Crystal  Space group  System  Theory  Result
Pt3Te2  R32  -  PBEsol  E$_f$ -0.2 eV atom⁻¹
ZrNiAs  Cmcm  (001) in-plane biaxial strain of -0.8%  r2SCAN+D3(BJ)  a-axis length 3.585 Å; unit cell dimension b 13.90 Å; c-axis lattice parameter 3.977 Å; density ρ 7.532 g cm⁻³; ⟨d$_{NN}$⟩ 2.376 Å; minimum first-shell distance around As 2.212 Å
IrGe$_4$  P3$_1$21  -  PBEsol  mean atomic volume 17 Å3/atom
MnFe$_8$Ni$_3$  Pmmm  -  PBEsol+SOC  mean density of states in a window of roughly ±0.4 eV centred on E$_F$ 1.053 states/eV per atom; largest local spin magnetic moment μ$_{spin}$ 3.105 μB; largest absolute orbital contribution to an atom's magnetic moment 0.068 μB
Pb$_3$Si$_3$N$_8$  P-6  (0001) in-plane biaxial strain of +1.6%  HSE06  mean atomic volume 14 Å3/atom
Zr4AlIn  Pmmn  -  r2SCAN  computed band-gap energy 0.0 eV
MgZr$_3$Ir$_2$NiZn$_2$  Amm2  -  PBEsol  E$_f$ -0.6 eV atom⁻¹
Cs$_2$ReF$_6$  P-3m1  -  PBEsol  mean atomic volume 19 Å3/atom
LaMnSbO6  P312  at 3 GPa  PBEsol  electron band mass 1.13 m₀
ordered Zn$_{0.75}$Hg$_{0.25}$S  Pmm2  -  PBEsol  mean atomic volume 21 Å3/atom
Sc$_4$FeSeS$_2$  P2/m  -  HSE06  computed band-gap energy 0.0 eV
HfSn$_2$S$_4$Se$_2$  Cm  -  HSE06+D3  computed band-gap energy 1.2 eV